First-principles data

| Crystal | Space group | System | Theory | Remark | Integrated p spin density inside the atomic PAW sphere [electrons] |
|---|---|---|---|---|---|
| gallium nitride (GaN) | - | pair made of a Be-on-Ga substitution and a Be-on-Ga substitution, charge -1, spin 1/2, about Cs symmetry, nucleus: N with 4 Ga at 1.94 to 1.96 Å, 3.0 Å from the atom with the most spin, mean of 2 alike | hybrid DFT (HSE06) | - | 0.022 |
| rutile GeO2 | P42/mnm | Zn on Ge's site, charge +1, spin 3/2, about C2h symmetry, nucleus: O with 2 Ge at 1.93 to 1.95 Å and 1 Zn at 2.06 Å, with the most spin, mean of 2 alike | hybrid DFT (HSE06) | - | 0.669 |
| monoclinic zirconium dioxide | P21/c, monoclinic | In-on-Zr substitution, charge 0, spin 1/2, about C1 symmetry, nucleus: O with 2 Zr at 2.09 to 2.13 Å and 1 O at 2.33 Å, with the most spin | hybrid DFT (HSE06) | a lower, rearranged state exists | 0.546 |
| hafnon (hafnium silicate) | - | Fe-on-Hf substitution, charge -2, spin 2, about D2d symmetry, nucleus: O with 1 Si at 1.60 Å and 1 Hf at 2.03 Å, 2.39 Å from the atom with the most spin, mean of 4 alike | hybrid DFT (HSE06) | - | 0.017 |
| boron nitride (BN) | F-43m, cubic | Cu-on-B substitution, charge -1, spin 1/2, about Cs symmetry, nucleus: N with 3 B at 1.49 to 1.51 Å and 1 Cu at 1.81 Å, 1.81 Å from the atom with the most spin | hybrid DFT (HSE06) | - | 0.067 |
| β-gallium(III) oxide | C2/m, monoclinic | pair made of a F-on-O substitution and a Li-on-Ga substitution, charge +2, spin 3/2, on the Ga site with 4 O at a mean 1.84 Å and the O site with 4 Ga at a mean 2.01 Å, about Cs symmetry, nucleus: O with 3 Ga at 1.86 to 1.97 Å, 4.91 Å from the atom with the most spin, mean of 2 alike | hybrid DFT (HSE06) | the ground state is unsure | 0.121 |
| monoclinic hafnia | P21/c, monoclinic | pair made of a Mg-on-Hf substitution and a Sn-on-Hf substitution, charge -1, spin 1/2, about C1 symmetry, nucleus: O with 1 Sn at 2.04 Å and 2 Hf at 2.07 to 2.18 Å, 2.72 Å from the atom with the most spin | hybrid DFT (HSE06) | this charge is never the stable one | 0.034 |
| ordered Hf0.5Zr0.5O2 | Pc, monoclinic | Mn-on-Hf substitution, polar orthorhombic phase, Hf and Zr in alternate (001) planes, charge -1, spin 2, about C1 symmetry, nucleus: O with 2 Zr at 2.07 to 2.17 Å, 1 Hf at 2.15 Å and 1 Mn at 2.44 Å, 2.44 Å from the atom with the most spin | hybrid DFT (HSE06) | - | 0.024 |